Computed values

We ran transition-state theory on r2SCAN+rVV10 on a single Cr adatom on Ru(0001), with a full layer of H in fcc hollows (remark: this method missed its lab check on barriers) and found that its single-path hopping rate in the most favourable direction at 25 °C is 3.7e+07 s⁻¹, its single-path hopping rate in the most favourable direction at 100 °C is 3.6e+08 s⁻¹, its single-path hopping rate in the most favourable direction at 250 °C is 4.7e+09 s⁻¹ and its single-path hopping rate in the most favourable direction at 400 °C is 2e+10 s⁻¹.

We ran transition-state theory on RPBE with r2SCAN+rVV10's prefactor on a single Co adatom on Cu(100) with Ge in a quarter of its top layer (remark: not checked against measurements; the adatom is metastable, as it's lower once it enters or rearranges the surface; the added element's arrangement is assumed) and found that its single-path hopping rate in the most favourable direction at 25 °C is 5.7 s⁻¹, its single-path hopping rate in the most favourable direction at 100 °C is 1400 s⁻¹, its single-path hopping rate in the most favourable direction at 250 °C is 750000 s⁻¹ and its single-path hopping rate in the most favourable direction at 400 °C is 2.5e+07 s⁻¹.

We ran transition-state theory on RPBE with r2SCAN+rVV10's prefactor on an individual Os atom on the (100) surface of W (remark: the same calculation in r2SCAN+rVV10 missed its lab check on barriers) and found that its single-path hopping rate in the most favourable direction at 25 °C is 1.1e-16 s⁻¹, its single-path hopping rate in the most favourable direction at 100 °C is 5.1e-11 s⁻¹, its single-path hopping rate in the most favourable direction at 250 °C is 0.00015 s⁻¹ and its single-path hopping rate in the most favourable direction at 400 °C is 0.59 s⁻¹.